Computed values

Ag [Fm-3m], Ag vacancy at the coherent twin boundary on (111) by r2SCAN (VASP) => relaxation volume at a bulk-like site far from the fault plane -10.8 Å3
wurtzite GaN [P63mc], B on Ga's site next to interstitial Be, in its lowest form at each charge by DD-r2SCAN (remark: not checked against measurements) => V_rel (q = 0) 3.5 Å3, strain derivative of the formation energy in charge state 0 under tensile biaxial strain in the (001) plane -189 meV/%, dE_f/dε for uniaxial stress ∥ [100] (ε > 0 in tension, q = 0, min. over orientations) -161 meV/%, highest slope of formation energy vs. tensile strain among defect orientations, uniaxial stress along [100], charge 0 131 meV/%
rhombohedral LaAlO3 [R-3c], Hf on Al's site next to a vacancy of La, in its lowest form at each charge by DD-r2SCAN (remark: rough, as the host's stress is far from linear; not checked against measurements) => relaxation volume (charge state -1, electron reservoir at the VBM) 14.4 Å3, charge-state -1 relaxation volume, Fermi level pinned to the conduction band edge 15.8 Å3
HfZrO₄ [Pc, #7], nearest-neighbor La_Zr–Sc_Hf pair, alloy with ordered site occupancies, energetically preferred defect structure taken separately for each charge by DD-r2SCAN (remark: the pair may not be bound; not checked against measurements) => relaxation volume (charge state -2, electron reservoir at the VBM) 14.7 Å3, charge-state -2 relaxation volume, Fermi level pinned to the conduction band edge 10.4 Å3, change in formation energy per unit tensile biaxial strain in the (001) plane for charge state -2 with the Fermi level at the valence band maximum -262 meV/%, formation energy strain slope, uniaxial tension ∥ [100], q = -2, E_F − E_VBM = 0 -26 meV/%